DFT results

| Crystal | Space group | Case | Functional | Remark | Segregation energy to the dislocation for charge state -1, sign chosen so that positive means attraction [eV] |
|---|---|---|---|---|---|
| Si | Fd-3m | Al on Si's site at the perfect screw dislocation, Burgers vector 1/2⟨110⟩, line along ⟨110⟩, core structure: glide set, reconstructed with a double period, one defect per 15.4 Å of line | r2SCAN | this method missed its lab check | 0.36 |